Calculated properties

Task: estimate the HSE06 result for a Mn atom occupying a Sn lattice site (Mn_Sn) in tetragonal rutile SnO2 (charge 0, spin 3/2, about D2h symmetry, nucleus: Mn with 6 O at 1.94 to 1.96 Å, part of the defect and with the most spin) (remark: transition-metal guests' couplings missed their lab check; the orbital term is left out, and may be large).
Answer: ⁵⁵Mn A-tensor principal component (smallest in magnitude) -117 MHz, ⁵⁵Mn principal hyperfine coupling constant of intermediate magnitude -129 MHz, ⁵⁵Mn principal hyperfine coupling constant (largest in magnitude) -136 MHz and core-polarisation part of the ⁵⁵Mn Fermi contact term -266 MHz

Task: estimate the HSE06 result for Mn on Ti's site in anatase TiO2 in I41/amd (charge -1, spin 2, about D2d symmetry, nucleus: Mn with 6 O at 1.90 to 2.02 Å, part of the defect and with the most spin) (remark: transition-metal guests' couplings missed their lab check; the orbital term is left out, and may be large).
Answer: ⁵⁵Mn A-tensor principal component (smallest in magnitude) -119 MHz, ⁵⁵Mn principal hyperfine coupling constant of intermediate magnitude -119 MHz, ⁵⁵Mn principal hyperfine coupling constant (largest in magnitude) -220 MHz and core-polarisation part of the ⁵⁵Mn Fermi contact term -241 MHz